Computed values

rhombohedral Ni3C / PBEsol+DMFT / computed bandgap energy 0.0 eV